Mo at the Ir(111)/TiN(111) coincidence interface with N-terminated TiN, 1 solute per 1.02 nm², 16:13 surface unit cell match, twist angle 13.9°, TiN strain 0.8% and 0.8% | r2SCAN meta-GGA (remark: not checked against measurements; an idealized interface, with no sites tried inside the TiN) | surface segregation energy, substitutional solute in bulk Ir to the TiN fracture surface, negative if bound 0.85 eV
palladium solute at the Σ11[1-10](113) symmetrical tilt grain boundary in face-centered cubic iridium, solute coverage of one atom per 0.86 nm² | r2SCAN meta-GGA (remark: not checked against measurements) | surface segregation energy from a substitutional site in bulk Ir, solute left at its as-cleaved site (negative if bound) -0.95 eV